At the SevenNet-l3i5 (machine-learned potential) level, cubic Rh3SmB (Pm-3m) shows a Voigt–Reuss–Hill shear modulus of 48.40 GPa, a Hill-averaged Young's modulus of 133.0 GPa, a C11 of 260.3 GPa, a C12 of 132.9 GPa, a C44 of 40.22 GPa and a Poisson's ratio from the Hill-averaged bulk and shear moduli of 0.374. At the MACE-MPA-0 (machine-learned potential) level, tetragonal Ga2CuIr2CrZr2 (P-4m2) shows a Voigt–Reuss–Hill shear modulus of 22.96 GPa, a Hill-averaged Young's modulus of 65.97 GPa, a C11 of 253.2 GPa, a C12 of 106.2 GPa, a C13 of 156.8 GPa and a C33 of 214.9 GPa.